rev-vdW-DF2 run on O-precovered Ru(0001) (11.8 O per nm²) with adsorbed Zn(C2H5), periodic surface cell of 1.02 square nanometres (remark: this method missed its lab check on clean surfaces) finished: formation energy (against Zn(s), CH4(g) and H2(g)) = 0.85 eV, change in adsorption energy from the clean surface (positive if weaker) = 0.23 eV
r2SCAN+rVV10//rev-vdW-DF2 run on CH2C(O)CC(C)O on Mo(321) (remark: the same calculation in rev-vdW-DF2 missed its lab check) finished: formation energy (against CH4(g), H2O(g) and H2(g)) = 3.84 eV